{"compound": "Ge2SiC3", "space_group": "Cm", "method": "PW91", "remark": "doubtful: it includes the strain energy of another functional's geometry", "ΔE_f [eV per atom]": 0.50}
{"compound": "NbZr2VSi4", "space_group": "Pmmm, orthorhombic", "method": "DFT (PBEsol)", "remark": "doubtful: it includes the strain energy of another functional's geometry", "ΔE_f [eV per atom]": -0.46}
{"compound": "L12 SnMg3", "method": "DFT (PBEsol)", "ΔE_f [eV per atom]": -0.17}
{"compound": "GaAuSe2", "space_group": "P3m1, trigonal", "method": "DFT (PBE)", "ΔE_f [eV per atom]": -0.23}